With r2SCAN, we obtain for GB diffusion of N in fcc Cu, Σ9 (221)[1-10] symmetric tilt boundary (remark: this method missed its lab check) a barrier to interstitial diffusion of N along [1-10] of 0.27 eV and a barrier to interstitial diffusion of N along [11-4] of 1.03 eV.

Calculations on an O atom (bonded to 2 Al at 1.80 to 1.87 Å and 1 Ga at 1.84 Å; 2.9 Å from the defect's centre; 0.7 Å into the amorphous Al2O3 from the interface at the Ga face (0001) of GaN) at an O vacancy with added 2 H (charge 0; 0.7 Å into the amorphous Al2O3 from the interface at the Ga face (0001) of GaN) in a stack of Al2O3 on GaN(0001) with r2SCAN ΔSCF on HSE06 geometries (remark: atoms' shifts narrowly missed their lab check; one small model of the interface; the glass has partly ordered) yield an O 1s XPS peak shift toward higher binding energy from the average position inside the amorphous Al2O3 before the defect is introduced of -0.91 eV.

Calculations on a shorted metal-insulator-metal capacitor with WSi2(110) electrodes and a wurtzite Al0.86B0.14N(0001) dielectric (8 cation planes thick, ordered alloy with zigzag chains of the rarer cation, tetragonal WSi2 strained to fit the film, single domain, at the interface that the polarization points toward) with r2SCAN+rVV10 (remark: not checked against measurements; an interface reacted) yield a N_contacts/A for Al(film)–W(electrode) of 9.0 per nm², a shortest Al(film)–W(electrode) distance of 2.64 Å and an avg. contact length, film Al to electrode W of 2.86 Å.

Calculations on the etch step (*Si)(*SiH)SiF2 + HF(g) + H2O(g) → (*SiH)SiF3 + *SiH + H2O(g) (HF breaking the Si-Si back bond, with H2O as the proton's relay; once the site has reacted with 1 HF) on hydrogen-terminated silicon (110) with one Si-H bond per top-layer atom (1.25 nm² supercell) with RPBE//r2SCAN+rVV10 (remark: r2SCAN+rVV10 missed its lab check on barriers) yield a forward barrier from the adsorbed state of 1.09 eV and a ΔE_TS vs. isolated reactants of 0.70 eV.